shorted metal-ferroelectric-metal structure of Pca2_1 Hf$_{0.5}$Zr$_{0.5}$O$_2$(001) with Ti-terminated TiN(111) as top and bottom electrodes, 8 cation planes thick, ordered alloy, rock-salt TiN strained to fit the film, abrupt single-domain model, polarization counted from cubic fluorite, with 1/2 O removed for each outermost cation at its top interface, polarized away from the top interface | PBEsol with a finer k-mesh on r2SCAN+rVV10 geometries (remark: not checked against measurements; the film became distorted at an interface; the reference film became distorted at an interface; includes any change in the interface's reconstruction) | energy change from the stoichiometric interface (relative to O2 at 0 K, uncorrected) 5.29 eV per O removed